{"formula": "CuAgZnSiSe2Te2", "sg": "C2", "xc": "DFT-PBEsol", "volume [Å³ per atom]": 24.8}
{"formula": "GaW3C2", "sg": "P6_3/mmc", "case": "at 16 GPa", "xc": "DFT-PBEsol", "density of states within about 0.4 eV of the Fermi level [states/eV per atom]": 0.574}